Computed values

| Crystal | Symmetry | Case | Method | Remark | Result |
|---|---|---|---|---|---|
| LiRhS2 | P-3m1 | - | PET-OMAD-S (machine-learned potential) | - | formation enthalpy -0.87 eV atom⁻¹ |
| CaRh3GaGe | P-6m2 | - | HSE06 | - | C44 86.24 GPa; Hill-averaged Poisson ratio 0.269; isotropic aggregate VP 5.610 km/s; isotropic aggregate VS 3.153 km/s; Debye temperature (elastic) 405.7 K |
| RbCd4P2As | R-3m | +1% biaxial strain in the (0001) plane | BEEF-vdW | without LO-TO splitting | top zone-centre optical mode 254 1/cm |
| TaCuGeSi | P4/nmm | using the HfCuGeSi cell parameters | HSE06 | - | density of states N(E) averaged over approximately EF ± 0.2 eV 0.207 states/eV per atom |
| Cs2SrMgI2Br4 | I4/mmm | - | r²SCAN | - | cell volume per atom 39.5 Å³ per atom |
| RbAgGaF5 | Pmmm | - | PBEsol | doubtful | directional harmonic mean hole mass ⟨1/mh*⟩⁻¹ 6.306 m_0 |
| V2MoPd | P4/mmm | - | r²SCAN | without LO-TO splitting | top zone-centre optical mode 280 1/cm |
| BeZn4SeTe4 | Imm2 | biaxially strained by +0.75% in the (001) plane | r²SCAN | - | length of lattice vector a 4.223 angstrom; b-axis length 21.25 angstrom; lattice parameter c 5.859 angstrom; ρ 5.432 g/cm³; mean nearest-neighbor separation 2.517 angstrom; shortest Te–neighbor distance in the first coordination shell 2.456 angstrom |
| HgAsP | Cm | - | optB88-vdW | - | cell volume per atom 26.5 Å³ per atom |
| Ta4WMo | P4/mmm | - | PBEsol+DMFT | - | largest screened d-shell local moment in the paramagnetic phase 0.079 μB; largest instantaneous d-shell magnetic moment 1.710 μB; quasiparticle mass renormalization 1.019 |
| Ga5P3Sb2 | R3m | - | N12 | - | cell volume per atom 23.1 Å³ per atom |
| boron nitride | F-43m | +4.5% [110]/[001] shear strain | PBEsol | - | elastic strain energy 16.92 meV atom⁻¹; τ 20.49 GPa |
| Ta2HfVN4 | P4mm | using the Ta2NbVN4 cell parameters | r2SCAN+rVV10 | - | density of states N(E) averaged over approximately EF ± 0.2 eV 0.431 states/eV per atom |
| Cr3B4 | Immm | - | HSE06 | without LO-TO splitting | top zone-centre optical mode 942 1/cm |
| PbGeAs2 | I-42d | using the CdGeAs2 cell parameters | HSE06 | - | calculated E_gap 0.00 eV |
| MnRhBi | F-43m | - | PBEsol+DMFT | - | largest screened d-shell local moment in the paramagnetic phase 3.903 μB; largest instantaneous d-shell magnetic moment 4.003 μB |